First-principles data

Q: What does LC-ωPBE-D3(BJ)/SMD//B3LYP-D4 give for the scission by HF(aq) with HCl(aq) of the Si–N bond in the Si(NH₂)₂F-NHSiH₃ cluster model of SiN_x (reactants plus 3 explicit H2O, preformed etchant complex conc. 1 M, associative mechanism) (remark: this method missed its lab check)?
A: The Gibbs energy of the third intermediate relative to the separated reactants (adduct, 25 °C) is -74.3 kJ/mol, the Gibbs energy of the fourth transition state relative to the separated reactants (2 H transfers, 25 °C) is -64.6 kJ/mol, the Gibbs energy of the fourth intermediate relative to the separated reactants (adduct, 25 °C) is -149.2 kJ/mol, the Gibbs energy of the fifth transition state relative to the separated reactants (Si-N breaks, 25 °C) is -110.2 kJ/mol and the Gibbs energy of the product complex relative to the separated reactants (25 °C) is -125.9 kJ/mol.

Task: estimate the PBE0-D3(BJ)/SMD//B3LYP-D4 result for the breaking of the Si-N bond of the SiN_x model cluster SiF₃-NHSi(OH)₃ by the HF/H₃O⁺ pair in water (reactants plus 3 explicit H2O, preformed etchant complex conc. 1 M, associative mechanism) (remark: this method missed its lab check).
Answer: Gibbs energy of the third intermediate relative to the separated reactants (adduct, 25 °C) -21.3 kJ/mol, Gibbs energy of the fourth transition state relative to the separated reactants (Si-N breaks and H transfer, 25 °C) 11.6 kJ/mol and Gibbs energy of the product complex relative to the separated reactants (25 °C) -48.7 kJ/mol

Q: What does LC-ωPBE-D3(BJ)/SMD//B3LYP-D4 give for aqueous Si-Ge scission with HF₂⁻ as the etching species (SiH(GeH₃)(OH)-GeH₃ cluster for SiGe) (3 additional explicit water molecules, 1 M etchant, associative mechanism) (remark: this method missed its lab check)?
A: The Gibbs energy of the third intermediate relative to the separated reactants (with the bond broken and a new group on the center, 25 °C) is 60.9 kJ/mol and the Gibbs energy of the product complex relative to the separated reactants (25 °C) is -75.5 kJ/mol.

Task: estimate the PBE0-D3(BJ)/SMD//B3LYP-D4 result for Hf–O bond cleavage in Hf(OH)₃-OHf(OH)₃ (HfO₂ cluster model) by two HF molecules in aqueous solution (extra explicit H2O: 3, etchant: 1 mol/L, preassociated, pathway: metal binds incoming ligand first) (remark: this method missed its lab check; includes the metal's uptake of water; the metal may hold too few waters; forms with a further bridge, which can be much lower, were left out).
Answer: Gibbs energy of the third intermediate relative to the separated reactants (with the bond whole and a new group other than water on the metal, 25 °C) -129.9 kJ/mol, Gibbs energy of the fourth transition state relative to the separated reactants (Hf-O breaks, 25 °C) -123.3 kJ/mol and Gibbs energy of the product complex relative to the separated reactants (25 °C) -155.1 kJ/mol

Q: What does LC-ωPBE-D3(BJ)/SMD//B3LYP-D4 give for the cleavage of the Si–N bond in the silicon nitride model cluster Si(NH₂)₂(OH)-NHSiH₃ by aqueous HF₂⁻ in the presence of NH₄⁺ (reactants plus 3 explicit H2O, preformed etchant complex conc. 1 M, associative mechanism) (remark: this method missed its lab check)?
A: The Gibbs energy of the third intermediate relative to the separated reactants (adduct, 25 °C) is -44.0 kJ/mol, the Gibbs energy of the fourth transition state relative to the separated reactants (H transfer, 25 °C) is -22.6 kJ/mol, the Gibbs energy of the fourth intermediate relative to the separated reactants (adduct, 25 °C) is -24.3 kJ/mol, the Gibbs energy of the fifth transition state relative to the separated reactants (H transfer, 25 °C) is -14.8 kJ/mol, the Gibbs energy of the fifth intermediate relative to the separated reactants (adduct, 25 °C) is -16.0 kJ/mol and the Gibbs energy of the sixth transition state relative to the separated reactants (Si-N breaks, 25 °C) is -0.1 kJ/mol.

Task: estimate the LC-ωPBE-D3(BJ)/SMD//B3LYP-D4 result for the aqueous cleavage of the Si-O bond of Si(OH)2F-OSi(OH)3 (a cluster model of SiO2) by NH3 (3 further explicit waters, etchant at 1 mol/L, associative path) (remark: this method missed its lab check).
Answer: Gibbs energy of the third intermediate relative to the separated reactants (adduct, 25 °C) 74.1 kJ/mol, Gibbs energy of the fourth transition state relative to the separated reactants (Si-O breaks, 25 °C) 82.7 kJ/mol and Gibbs energy of the product complex relative to the separated reactants (25 °C) 24.0 kJ/mol

Q: What does r2SCAN-D4/SMD//B3LYP-D4 give for the aqueous reaction Si(NH₂)F₂-NH₂ + HF₂⁻ (Si–N scission, SiN_x cluster model) (3 additional explicit water molecules, 1 M etchant, associative mechanism) (remark: this method missed its lab check)?
A: The Gibbs energy of the third intermediate relative to the separated reactants (adduct, 25 °C) is -60.6 kJ/mol, the Gibbs energy of the fourth transition state relative to the separated reactants (Si-N breaks, 25 °C) is -30.1 kJ/mol and the Gibbs energy of the product complex relative to the separated reactants (25 °C) is -109.7 kJ/mol.

Task: estimate the r2SCAN-D4/SMD//B3LYP-D4 result for the aqueous cleavage of the Sc-O bond of Sc(OH)2(H2O)-OSc(OH)2(H2O) (a cluster model of Sc2O3) by HF2⁻ (3 further explicit waters, etchant at 1 mol/L, a path on which the metal first binds the new group) (remark: this method missed its lab check; includes the metal's uptake of water; the metal may hold too few waters; forms with a further bridge, which can be much lower, were left out).
Answer: Gibbs energy of the third intermediate relative to the separated reactants (with the bond whole and a new group other than water on the metal, 25 °C) -111.0 kJ/mol, Gibbs energy of the fourth transition state relative to the separated reactants (Sc-O breaks, 25 °C) -91.9 kJ/mol and Gibbs energy of the product complex relative to the separated reactants (25 °C) -97.1 kJ/mol

Task: estimate the LC-ωPBE-D3(BJ)/SMD//B3LYP-D4 result for the aqueous cleavage of the Si-O bond of SiF3-OSiH3 (a cluster model of SiO2) by acid hydrolysis with H3O⁺ (3 further explicit waters, etchant at 1 mol/L, associative path) (remark: this method missed its lab check; probably too high, as the hydronium must stay beside the bond).
Answer: Gibbs energy of the third intermediate relative to the separated reactants (adduct, 25 °C) 56.7 kJ/mol, Gibbs energy of the fourth transition state relative to the separated reactants (Si-O breaks, 25 °C) 69.6 kJ/mol and Gibbs energy of the product complex relative to the separated reactants (25 °C) 56.4 kJ/mol

Task: estimate the ωB97M-V/C-PCM//B3LYP-D4 result for the aqueous cleavage of the Sn-O bond of Sn(OH)3-OGa(OH)2(H2O) (a cluster model of an oxide of In, Ga, Zn or Sn, such as IGZO or ITO) by H3PO4 (3 additional explicit water molecules, 1 M etchant, pathway in which the metal first binds the incoming group) (remark: this method missed its lab check; includes the metal's uptake of water; the metal may hold too few waters; forms with a further bridge, which can be much lower, were left out).
Answer: Gibbs energy of the third intermediate relative to the separated reactants (with the bond whole and a new group other than water on the metal, 25 °C) -91.5 kJ/mol and Gibbs energy of the product complex relative to the separated reactants (25 °C) -14.9 kJ/mol

Q: What does LC-ωPBE-D3(BJ)/SMD//B3LYP-D4 give for the reaction [SiF₃–OB(OH)₃]⁻(aq) + HF₂⁻(aq) (Si–O cleavage, borosilicate glass cluster model) (3 additional explicit water molecules, 1 M etchant, associative mechanism) (remark: this method missed its lab check; continuum solvation is poor at so high a charge)?
A: The Gibbs energy of the third intermediate relative to the separated reactants (adduct, 25 °C) is -5.5 kJ/mol, the Gibbs energy of the fourth transition state relative to the separated reactants (Si-O breaks, 25 °C) is 21.3 kJ/mol and the Gibbs energy of the product complex relative to the separated reactants (25 °C) is -24.1 kJ/mol.

Q: What does ωB97M-V/SMD//B3LYP-D4 give for Si-N bond breaking by F⁻(aq) in SiCN modeled as a Si(OH)₃-NHCH₃ cluster (3 additional explicit water molecules, 1 M etchant, associative mechanism) (remark: this method missed its lab check)?
A: The Gibbs energy of the third intermediate relative to the separated reactants (adduct, 25 °C) is 1.1 kJ/mol, the Gibbs energy of the fourth transition state relative to the separated reactants (Si-N breaks, 25 °C) is 11.9 kJ/mol and the Gibbs energy of the product complex relative to the separated reactants (25 °C) is -1.6 kJ/mol.

Task: estimate the DLPNO-CCSD(T)/CBS//B3LYP-D4 plus ωB97M-V/SMD solvation result for the acid-hydrolytic rupture of the Si–N linkage of Si(NH₂)₂(OH)-NHSiH₃ (a molecular model of silicon nitride) by H₃O⁺ in aqueous media (3 additional explicit water molecules, 1 M etchant, associative mechanism) (remark: this method missed its lab check).
Answer: Gibbs energy of the third intermediate relative to the separated reactants (adduct, 25 °C) -22.2 kJ/mol, Gibbs energy of the fourth transition state relative to the separated reactants (2 H transfers, 25 °C) 3.1 kJ/mol, Gibbs energy of the fourth intermediate relative to the separated reactants (adduct, 25 °C) -71.4 kJ/mol, Gibbs energy of the fifth transition state relative to the separated reactants (Si-N breaks, 25 °C) -48.7 kJ/mol and Gibbs energy of the product complex relative to the separated reactants (25 °C) -105.2 kJ/mol

Q: What does PBE0-D3(BJ)/SMD//B3LYP-D4 give for the aqueous cleavage of the Si-N bond of Si(NHSiH3)2(OH)-NHSiH3 (a cluster model of silicon nitride) by water (helped by H3PO4) (3 further explicit waters, etchant at 1 mol/L, associative path) (remark: this method missed its lab check)?
A: The Gibbs energy of the third intermediate relative to the separated reactants (adduct, 25 °C) is 31.7 kJ/mol, the Gibbs energy of the fourth transition state relative to the separated reactants (2 H transfers, 25 °C) is 29.9 kJ/mol, the Gibbs energy of the fourth intermediate relative to the separated reactants (adduct, 25 °C) is 22.4 kJ/mol, the Gibbs energy of the fifth intermediate relative to the separated reactants (adduct, 25 °C) is 8.0 kJ/mol, the Gibbs energy of the sixth transition state relative to the separated reactants (Si-N breaks, 25 °C) is 28.6 kJ/mol and the Gibbs energy of the product complex relative to the separated reactants (25 °C) is -21.4 kJ/mol.

Task: estimate the PBE0-D3(BJ)/SMD//B3LYP-D4 result for the aqueous reaction SiF₃-N(SiH₃)₂ + H₂F₃⁻ (Si–N scission, SiN_x cluster model) (3 additional explicit water molecules, 1 M etchant, associative mechanism) (remark: this method missed its lab check).
Answer: Gibbs energy of the third intermediate relative to the separated reactants (adduct, 25 °C) -49.5 kJ/mol and Gibbs energy of the product complex relative to the separated reactants (25 °C) -57.1 kJ/mol

Q: What does ωB97M-V/C-PCM//B3LYP-D4 give for the aqueous reaction SiF₃-NHSiH₃ + H₂F₃⁻ (Si–N scission, SiN_x cluster model) (3 additional explicit water molecules, 1 M etchant, associative mechanism) (remark: this method missed its lab check)?
A: The Gibbs energy of the third intermediate relative to the separated reactants (adduct, 25 °C) is -53.4 kJ/mol, the Gibbs energy of the fourth transition state relative to the separated reactants (H transfer, 25 °C) is -34.5 kJ/mol, the Gibbs energy of the fourth intermediate relative to the separated reactants (adduct, 25 °C) is -42.4 kJ/mol, the Gibbs energy of the fifth transition state relative to the separated reactants (Si-N breaks, 25 °C) is -19.7 kJ/mol and the Gibbs energy of the product complex relative to the separated reactants (25 °C) is -55.6 kJ/mol.

Task: estimate the PBE0-D3(BJ)/SMD//B3LYP-D4 result for the aqueous cleavage of the Si-O bond of SiF3-OSiH3 (a cluster model of SiO2) by water (helped by NH4⁺) (3 additional explicit water molecules, 1 M etchant, associative mechanism) (remark: this method missed its lab check).
Answer: Gibbs energy of the third intermediate relative to the separated reactants (adduct, 25 °C) 36.2 kJ/mol, Gibbs energy of the fourth transition state relative to the separated reactants (Si-O breaks, 25 °C) 44.8 kJ/mol and Gibbs energy of the product complex relative to the separated reactants (25 °C) 30.0 kJ/mol

Q: What does ωB97M-V/C-PCM//B3LYP-D4 give for the aqueous cleavage of the Si-O bond of SiF3-OGe(OH)3 (a cluster model of SiGe's oxide) by OH⁻ (3 further explicit waters, etchant at 1 mol/L, associative path) (remark: this method missed its lab check)?
A: The Gibbs energy of the third intermediate relative to the separated reactants (adduct, 25 °C) is -57.1 kJ/mol and the Gibbs energy of the product complex relative to the separated reactants (25 °C) is -86.5 kJ/mol.

Q: What does ωB97M-V/SMD//B3LYP-D4 give for the cleavage of the Si–N bond in the silicon nitride model cluster Si(NH₂)₂F-NHSiH₃ by aqueous HF₂⁻ in the presence of NH₄⁺ (reactants plus 3 explicit H2O, preformed etchant complex conc. 1 M, associative mechanism) (remark: this method missed its lab check)?
A: The Gibbs energy of the third intermediate relative to the separated reactants (adduct, 25 °C) is -75.0 kJ/mol, the Gibbs energy of the fourth transition state relative to the separated reactants (H transfer, 25 °C) is -22.2 kJ/mol, the Gibbs energy of the fourth intermediate relative to the separated reactants (adduct, 25 °C) is -26.7 kJ/mol, the Gibbs energy of the fifth transition state relative to the separated reactants (H transfer, 25 °C) is -20.9 kJ/mol, the Gibbs energy of the fifth intermediate relative to the separated reactants (adduct, 25 °C) is -41.3 kJ/mol and the Gibbs energy of the sixth transition state relative to the separated reactants (Si-N breaks, 25 °C) is -16.9 kJ/mol.

Q: What does LC-ωPBE-D3(BJ)/SMD//B3LYP-D4 give for Si-N bond breaking by H2O (H₃PO₄-assisted, aqueous, Si3N4 cluster model Si(NHSiH₃)₃-NH₂) (3 additional explicit water molecules, 1 M etchant, associative mechanism) (remark: this method missed its lab check)?
A: The Gibbs energy of the third intermediate relative to the separated reactants (adduct, 25 °C) is -12.7 kJ/mol, the Gibbs energy of the fourth transition state relative to the separated reactants (2 H transfers, 25 °C) is -7.7 kJ/mol, the Gibbs energy of the fourth intermediate relative to the separated reactants (adduct, 25 °C) is -10.6 kJ/mol, the Gibbs energy of the fifth transition state relative to the separated reactants (Si-O breaks, 25 °C) is 21.1 kJ/mol, the Gibbs energy of the fifth intermediate relative to the separated reactants (adduct, 25 °C) is -22.9 kJ/mol and the Gibbs energy of the sixth transition state relative to the separated reactants (Si-N breaks, 25 °C) is -2.2 kJ/mol.

Q: What does ωB97M-V/C-PCM//B3LYP-D4 give for Si–N bond cleavage in SiH₂(NH₂)-NHSiH₃ (a cluster model of H-rich nitride or polysilazane) by HF₂⁻ in aqueous solution (3 additional explicit water molecules, 1 M etchant, associative mechanism) (remark: this method missed its lab check)?
A: The Gibbs energy of the third intermediate relative to the separated reactants (adduct, 25 °C) is 3.4 kJ/mol and the Gibbs energy of the product complex relative to the separated reactants (25 °C) is -36.3 kJ/mol.

Q: What does ωB97M-V/C-PCM//B3LYP-D4 give for Si nitride Si-N scission by HF (Si(NH₂)₂(OH)-N(SiH₃)₂ cluster, aqueous phase) (3 additional explicit water molecules, 1 M etchant, associative mechanism) (remark: this method missed its lab check)?
A: The Gibbs energy of the third intermediate relative to the separated reactants (adduct, 25 °C) is -57.8 kJ/mol, the Gibbs energy of the fourth intermediate relative to the separated reactants (adduct, 25 °C) is 14.9 kJ/mol, the Gibbs energy of the fifth transition state relative to the separated reactants (H transfer, 25 °C) is 16.9 kJ/mol, the Gibbs energy of the fifth intermediate relative to the separated reactants (adduct, 25 °C) is 5.7 kJ/mol, the Gibbs energy of the sixth transition state relative to the separated reactants (Si-N breaks, 25 °C) is 9.4 kJ/mol and the Gibbs energy of the product complex relative to the separated reactants (25 °C) is -59.0 kJ/mol.

Q: What does DLPNO-CCSD(T)/CBS//B3LYP-D4 plus ωB97M-V/SMD solvation give for the aqueous cleavage of the Si-N bond of Si(NH2)(OH)2-NHSiH3 (a cluster model of silicon nitride) by OH⁻ (3 further explicit waters, etchant at 1 mol/L, associative path) (remark: this method missed its lab check)?
A: The Gibbs energy of the third intermediate relative to the separated reactants (adduct, 25 °C) is -3.3 kJ/mol, the Gibbs energy of the fourth intermediate relative to the separated reactants (adduct, 25 °C) is 44.3 kJ/mol and the Gibbs energy of the product complex relative to the separated reactants (25 °C) is -29.8 kJ/mol.

Task: estimate the r2SCAN-D4/SMD//B3LYP-D4 result for the aqueous cleavage of the Si-O bond of Si(OH)2F-OSi(OH)3 (a cluster model of SiO2) by water (helped by NH4⁺) (3 further explicit waters, etchant at 1 mol/L, associative path) (remark: this method missed its lab check).
Answer: Gibbs energy of the third intermediate relative to the separated reactants (adduct, 25 °C) 50.0 kJ/mol and Gibbs energy of the product complex relative to the separated reactants (25 °C) 20.9 kJ/mol

Task: estimate the PBE0-D3(BJ)/SMD//B3LYP-D4 result for the aqueous reaction Si(NH₂)F₂-N(SiH₃)₂ + OH⁻ (Si–N scission, SiN_x cluster model) (3 additional explicit water molecules, 1 M etchant, associative mechanism) (remark: this method missed its lab check).
Answer: Gibbs energy of the third intermediate relative to the separated reactants (adduct, 25 °C) -46.3 kJ/mol, Gibbs energy of the fourth intermediate relative to the separated reactants (adduct, 25 °C) 9.1 kJ/mol, Gibbs energy of the fifth transition state relative to the separated reactants (Si-N breaks, 25 °C) 12.8 kJ/mol and Gibbs energy of the product complex relative to the separated reactants (25 °C) -63.7 kJ/mol

Task: estimate the DLPNO-CCSD(T)/CBS//B3LYP-D4 plus ωB97M-V/SMD solvation result for the aqueous cleavage of the Si-Si bond of Si(OH)F2-SiH3 (a cluster model of silicon) by HF2⁻ (3 further explicit waters, etchant at 1 mol/L, associative path) (remark: this method missed its lab check).
Answer: Gibbs energy of the third intermediate relative to the separated reactants (with the bond broken and a new group on the center, 25 °C) 33.4 kJ/mol, Gibbs energy of the fourth intermediate relative to the separated reactants (with the bond broken and a new group on the center, 25 °C) 35.6 kJ/mol and Gibbs energy of the product complex relative to the separated reactants (25 °C) -134.0 kJ/mol

Task: estimate the PBE0-D3(BJ)/SMD//B3LYP-D4 result for the aqueous cleavage of the Si-O bond of SiF3-OSi(CH3)3 (a cluster model of a silylated oxide or low-k film) by water (model with 3 extra explicit waters, reacting associatively in pure water) (remark: this method missed its lab check).
Answer: Gibbs energy of the third intermediate relative to the separated reactants (adduct, 25 °C) 28.9 kJ/mol, Gibbs energy of the fourth transition state relative to the separated reactants (Si-O breaks, 25 °C) 45.3 kJ/mol and Gibbs energy of the product complex relative to the separated reactants (25 °C) 26.3 kJ/mol

Q: What does ωB97M-V/SMD//B3LYP-D4 give for the aqueous cleavage of the Si-O bond of SiF3-OSi(OH)3 (a cluster model of SiO2) by water (helped by NH4⁺) (3 further explicit waters, etchant at 1 mol/L, associative path) (remark: this method missed its lab check)?
A: The Gibbs energy of the third intermediate relative to the separated reactants (adduct, 25 °C) is 30.6 kJ/mol, the Gibbs energy of the fourth transition state relative to the separated reactants (Si-O breaks, 25 °C) is 39.5 kJ/mol and the Gibbs energy of the product complex relative to the separated reactants (25 °C) is 31.4 kJ/mol.

Task: estimate the ωB97M-V/SMD//B3LYP-D4 result for the aqueous cleavage of the Si-O bond of SiF3-OAs(OH)2 (a cluster model of arsenic-doped oxide) by HF2⁻ (3 further explicit waters, etchant at 1 mol/L, associative path) (remark: this method missed its lab check).
Answer: Gibbs energy of the third intermediate relative to the separated reactants (adduct, 25 °C) -22.4 kJ/mol, Gibbs energy of the fourth transition state relative to the separated reactants (Si-F forms and H transfer, 25 °C) 0.3 kJ/mol, Gibbs energy of the fourth intermediate relative to the separated reactants (adduct, 25 °C) -24.3 kJ/mol, Gibbs energy of the fifth intermediate relative to the separated reactants (adduct, 25 °C) -47.4 kJ/mol, Gibbs energy of the sixth transition state relative to the separated reactants (Si-O breaks, 25 °C) -25.8 kJ/mol and Gibbs energy of the product complex relative to the separated reactants (25 °C) -53.0 kJ/mol

Task: estimate the ωB97M-V/SMD//B3LYP-D4 result for the Sn(OH)₃-OSi(OH)₃ + HF₂⁻ reaction in water (Sn–O bond breaking, Sn silicate cluster model) (3 additional explicit water molecules, 1 M etchant, pathway in which the metal first binds the incoming group) (remark: this method missed its lab check; includes the metal's uptake of water; the metal may hold too few waters; forms with a further bridge, which can be much lower, were left out).
Answer: Gibbs energy of the third intermediate relative to the separated reactants (with the bond whole and a new group other than water on the metal, 25 °C) -77.4 kJ/mol, Gibbs energy of the fourth transition state relative to the separated reactants (Sn-O breaks, 25 °C) -48.5 kJ/mol and Gibbs energy of the product complex relative to the separated reactants (25 °C) -88.3 kJ/mol

Task: estimate the r2SCAN-D4/SMD//B3LYP-D4 result for aqueous Zr-O scission with HF₂⁻ as the etching species (Zr(OH)₃-OZr(OH)₃ cluster for ZrO₂) (3 additional explicit water molecules, 1 M etchant, pathway in which the metal first binds the incoming group) (remark: this method missed its lab check; includes the metal's uptake of water; the metal may hold too few waters; forms with a further bridge, which can be much lower, were left out).
Answer: Gibbs energy of the third intermediate relative to the separated reactants (with the bond whole and a new group other than water on the metal, 25 °C) -116.8 kJ/mol, Gibbs energy of the fourth transition state relative to the separated reactants (2 H transfers, 25 °C) -85.9 kJ/mol, Gibbs energy of the fourth intermediate relative to the separated reactants (with the bond whole and a new group other than water on the metal, 25 °C) -87.6 kJ/mol, Gibbs energy of the fifth transition state relative to the separated reactants (Zr-O breaks, 25 °C) -73.1 kJ/mol and Gibbs energy of the product complex relative to the separated reactants (25 °C) -100.3 kJ/mol

Q: What does ωB97M-V/SMD//B3LYP-D4 give for aqueous Si-O bond rupture in the Si(NH₂)₂(OH)-OSiH₃ cluster model of Si oxynitride with HF₂⁻ as the etching species (3 additional explicit water molecules, 1 M etchant, associative mechanism) (remark: this method missed its lab check)?
A: The Gibbs energy of the third intermediate relative to the separated reactants (adduct, 25 °C) is -40.3 kJ/mol, the Gibbs energy of the fourth transition state relative to the separated reactants (Si-O breaks, 25 °C) is 31.9 kJ/mol and the Gibbs energy of the product complex relative to the separated reactants (25 °C) is -24.5 kJ/mol.